{"formula": "(001) tetragonal BaPdCd surface", "sg": "P4/nmm, No. 129", "xc": "PBEsol", "work function φ [eV]": 2.10}